Calculated properties

1. Pt3In2S2 (space group R-3m), on the lattice of Rh3In2S2: vdW-DF3-opt1 electronic DOS in a window of about ±0.2 eV centered on the Fermi energy 0.447 states/eV per atom
2. A15 Ti₃Pt, (111) biaxial strain, ε = -2%: HSEsol+SOC electronic DOS in a window of about ±0.2 eV centered on the Fermi energy 0.788 states/eV per atom, strain energy per atom 9.368 meV per atom, ⟨σ_∥⟩ (tension positive) -5.346 GPa
3. NbWS₄ (space group P2/m): BEEF-vdW electronic DOS in a window of about ±0.2 eV centered on the Fermi energy 0.538 states/eV per atom
4. LaAgCu₄ (space group F-43m): HSE06 electronic DOS in a window of about ±0.2 eV centered on the Fermi energy 0.402 states/eV per atom
5. HfAuCu₄ (space group F-43m), +2% equibiaxial strain in (001), other strain components zero: r2SCAN electronic DOS in a window of about ±0.2 eV centered on the Fermi energy 0.494 states/eV per atom, strain energy per atom 12.62 meV per atom, ⟨σ_∥⟩ (tension positive) 6.997 GPa
6. In₂GeBi₂ (space group C2/m): LDA (remark: doubtful) electronic DOS in a window of about ±0.2 eV centered on the Fermi energy 0.362 states/eV per atom
7. Ti3Li (space group P4/mmm): LDA electronic DOS in a window of about ±0.2 eV centered on the Fermi energy 1.243 states/eV per atom, mean Fermi velocity ⟨v_F⟩ 1.692 10⁵ m/s
8. Mg2Pd (space group I4/mmm), on the lattice of Ti2Pd: BEEF-vdW electronic DOS in a window of about ±0.2 eV centered on the Fermi energy 0.340 states/eV per atom, mean Fermi velocity ⟨v_F⟩ 8.395 10⁵ m/s
9. BaPd₂P₂ (space group P4/mmm): r²SCAN-L electronic DOS in a window of about ±0.2 eV centered on the Fermi energy 0.271 states/eV per atom
10. NiAuIn (space group Imma): PBEsol electronic DOS in a window of about ±0.2 eV centered on the Fermi energy 0.476 states/eV per atom
11. MoRuP (space group P-62m), lattice parameters set to ZrRuP values: r²SCAN+rVV10 electronic DOS in a window of about ±0.2 eV centered on the Fermi energy 0.936 states/eV per atom
12. MnFe₂Pd₃ (space group P4/mmm): HSE06 (remark: not the ground state; doubtful: it relaxed to a cell whose proportions differ from the given one's by over 8%) electronic DOS in a window of about ±0.2 eV centered on the Fermi energy 0.307 states/eV per atom, spin polarization ratio near the Fermi energy -39.63 %, maximum local spin moment 4.417 μ_B
13. Au₄Cu (space group I4/mmm): TM electronic DOS in a window of about ±0.2 eV centered on the Fermi energy 0.297 states/eV per atom
14. HfPbSe₃Te (space group P3m1), (0001) biaxial strain, ε = +0.8%: LDA electronic DOS in a window of about ±0.2 eV centered on the Fermi energy 0.233 states/eV per atom
15. CaAg3Al2 (space group Cmmm): r²SCAN+D3(BJ)-ATM electronic DOS in a window of about ±0.2 eV centered on the Fermi energy 0.317 states/eV per atom
16. Ti₄ZrN₄ (space group I4/m), (001) biaxial strain, ε = -1.5%: r²SCAN-L electronic DOS in a window of about ±0.2 eV centered on the Fermi energy 0.507 states/eV per atom
17. Ta₅Pd₂ (space group I4/mmm): PBEsol electronic DOS in a window of about ±0.2 eV centered on the Fermi energy 0.824 states/eV per atom, Hill shear modulus 75.86 GPa, Young's modulus (Voigt–Reuss–Hill average) 203.8 GPa, elastic stiffness c11 285.5 GPa, elastic stiffness c12 193.1 GPa, elastic stiffness c13 174.8 GPa
18. Y₅SbP₄ (space group Immm), +6.75% shear, axes [010] and [001]: OFR2 electronic DOS in a window of about ±0.2 eV centered on the Fermi energy 0.119 states/eV per atom
19. PdCo₃Si₄ (space group R3): r²SCAN+rVV10 electronic DOS in a window of about ±0.2 eV centered on the Fermi energy 0.420 states/eV per atom
20. Zn₃PdAg (space group C2/c): r2SCAN electronic DOS in a window of about ±0.2 eV centered on the Fermi energy 0.270 states/eV per atom
21. HfZrMo₂Ge₂ (space group I4mm): mBEEF electronic DOS in a window of about ±0.2 eV centered on the Fermi energy 0.490 states/eV per atom
22. YZrZn₂ (space group Fm-3m): PBEsol+SOC electronic DOS in a window of about ±0.2 eV centered on the Fermi energy 1.099 states/eV per atom
23. BaIrSiO₆ (space group P312), -2% [11-20] uniaxial strain: PBEsol electronic DOS in a window of about ±0.2 eV centered on the Fermi energy 0.601 states/eV per atom, spin polarization ratio near the Fermi energy 25.88 %, maximum local spin moment 0.537 μ_B
24. PdAl (space group P213), +2% biaxial strain in the (001) plane: MS1 electronic DOS in a window of about ±0.2 eV centered on the Fermi energy 0.255 states/eV per atom, strain energy per atom 9.666 meV per atom, ⟨σ_∥⟩ (tension positive) 5.351 GPa